First-principles data

Crystal, Case, Method, Bond length Ti-Br [Å], Bond length Ti-N (to the surface) [Å], Height above the adsorbate-free surface's top heavy atom [Å]
pristine TiN (100) facet, "Ti atom (bonded to 4 Br, and to N of the surface) of intact adsorbed TiBr4, coverage 0.86 × 10¹⁴ cm⁻²", r2SCAN+rVV10, 2.54, 1.97, 2.1